First-principles data

Calculations on a Pca2_1 Hf0.5Zr0.5O2 (111) slab in vacuum (5 cation layers) (polar c axis, layer-by-layer Hf/Zr ordering, 1 adsorbed HF per face per 45 Å² surface unit cell) with r2SCAN+rVV10 (remark: the same calculation in HSE06 missed its lab check; sensitive to the arrangement of H; the k-mesh can miss a band edge) yield a bulk-referenced ionization potential of the positively polarized surface of 7.13 eV and an IP (bulk VBM, P⁻ surface) of 8.63 eV.
With HSE06 on r2SCAN+rVV10 geometries, we obtain for a Pca2_1 HfO2 (001) slab in vacuum (6 cation layers) ([001] polar axis, 1×2 in-plane cell, 3 F⁻ per 52 Å² cell added to the positive side, each paired with one F replacing O on the negative side) (remark: this method missed its lab check; it may have no barrier to the lower form; only metastable; the k-mesh can miss a band edge) a bulk-referenced ionization potential of the positively polarized surface of 8.53 eV and an IP (bulk VBM, P⁻ surface) of 9.11 eV.
With one-shot HSE06 on r2SCAN+rVV10 orbitals and geometries, we obtain for free-standing Al2O3(100) (θ parent phase, C2/m, thickness of 2 cation layers) (Miller indices referred to a 11.8 × 2.9 × 5.6 Å cell, clean surface) (remark: not checked against measurements; the k-mesh can miss a band edge) an average ionization potential of the two surfaces of 8.22 eV, an EA (average of both surfaces) of 2.06 eV and a calculated bandgap (counting any surface states) of 6.16 eV.
Calculations on an unsupported 10-cation-layer slab model of the rutile (P42/mnm) SnO2 (100) surface (unpassivated) with r2SCAN+rVV10 (remark: not checked against measurements; the k-mesh can miss a band edge) yield an average ionization potential of the two surfaces of 8.39 eV, an EA (average of both surfaces) of 6.46 eV and a calculated bandgap (counting any surface states) of 1.93 eV.
With r2SCAN+rVV10, we obtain for a Pca2_1 ZrO2 (111) slab in vacuum (5 cation layers) (polar axis along c, 5 H2O adsorbed on each surface per 46 Å² cell) (remark: the same calculation in HSE06 missed its lab check; some molecules are loosely bound and turn easily; sensitive to the arrangement of H; the k-mesh can miss a band edge) a bulk-referenced ionization potential of the positively polarized surface of 5.43 eV and an IP (bulk VBM, P⁻ surface) of 7.49 eV.
Calculations on a free-standing (01-11) film of 6 cation layers cut from hexagonal (P-3m1) La2O3 (indices referred to a 3.9 × 3.9 × 6.1 Å cell, in-plane lattice parameters optimized, as-cut areas used, clean surfaces) with one-shot HSE06 on r2SCAN+rVV10 orbitals and geometries (remark: this method missed its lab check; the k-mesh can miss a band edge) yield an ionisation energy I from bulk E_v (mean of top and bottom faces) of 6.04 eV.
With one-shot HSE06 on r2SCAN+rVV10 orbitals and geometries, we obtain for a Pca2_1 ZrO2 (100) slab in vacuum (6 cation layers) (polar axis c, 1×2 cell, bare, doped with 1 Si for Zr per 51 Å² cell, dopants in the middle layers) (remark: not checked against measurements; includes the doped film's leaving its phase; the k-mesh can miss a band edge) a depth of the valence band maximum below the higher of the two surface vacuum levels of 8.40 eV, an IE (lower-E_vac face) of 8.36 eV, an electron affinity χ on the side with the higher vacuum level of 3.25 eV, a χ (surface with lower E_vac) of 3.21 eV and a calculated bandgap (counting any surface states) of 5.15 eV.
With r2SCAN+rVV10, we obtain for a Pca2_1 ZrO2 (100) slab in vacuum (6 cation layers) (polar axis c, 1×2 cell, bare, doped with 1 La for Zr and 1 interstitial H per 51 Å² cell, dopants in the second cation layer) (remark: not checked against measurements; includes a move of the H to the surface; the k-mesh can miss a band edge) a dopant-side surface ionization potential of 6.00 eV, an ionization energy at the surface far from the dopants of 7.58 eV, a surface electron affinity on the side of the slab closer to the dopants of 2.23 eV, an E_vac − E_CBM at the far surface of 3.82 eV and a calculated bandgap (counting any surface states) of 3.77 eV.
Calculations on a free-standing β-Ga2O3 (-201) slab (C2/m phase) with 4 cation layers (Miller indices referred to a 12.2 × 3.0 × 5.8 Å cell, clean surface) with r2SCAN+rVV10 (remark: not checked against measurements; the film left that phase as it relaxed, and what it became depends on the search; the k-mesh can miss a band edge) yield an average ionization potential of the two surfaces of 8.00 eV, an EA (average of both surfaces) of 4.82 eV and a calculated bandgap (counting any surface states) of 3.18 eV.
With one-shot HSE06 on r2SCAN+rVV10 orbitals and geometries, we obtain for an unsupported 6-cation-layer slab model of the rutile (P42/mnm) TiO2 (100) surface (2×2 lateral supercell (A = 54 Å²), top and bottom surfaces each carrying 3 H2O) (remark: this method missed its lab check; sensitive to the arrangement of H; the k-mesh can miss a band edge) an ionisation energy I from bulk E_v (mean of top and bottom faces) of 7.20 eV.
With one-shot HSE06 on r2SCAN+rVV10 orbitals and geometries, we obtain for a Pca2_1 HfO2 (100) slab in vacuum (6 cation layers) (polar axis c, 1×2 cell, bare, doped with 1 Al for Hf and 1 interstitial H per 51 Å² cell, dopants in the outermost cation layer) (remark: not checked against measurements; the doped film is only metastable; the k-mesh can miss a band edge) a dopant-side surface ionization potential of 8.31 eV, an ionization energy at the surface far from the dopants of 8.45 eV, a surface electron affinity on the side of the slab closer to the dopants of 2.76 eV, an E_vac − E_CBM at the far surface of 2.89 eV and a calculated bandgap (counting any surface states) of 5.56 eV.
Calculations on a free-standing (100) film of 3 cation layers cut from body-centred tetragonal (P42/mnm) AlN (Miller indices referred to a 5.3 × 5.3 × 3.1 Å cell, clean surface) with HSE06 on r2SCAN+rVV10 geometries (remark: this method missed its lab check; the k-mesh can miss a band edge) yield an ionisation energy I from bulk E_v (mean of top and bottom faces) of 6.56 eV.